First-principles data

Within PBEsol, La₂NiCu [Amm2] is found to have a Poisson's ratio from the Hill-averaged bulk and shear moduli of 0.383, a polycrystalline longitudinal sound velocity of 3.055 km s⁻¹, a transverse sound velocity vt of the polycrystalline aggregate of 1.330 km s⁻¹ and a Debye temperature derived from elastic moduli of 157.6 K.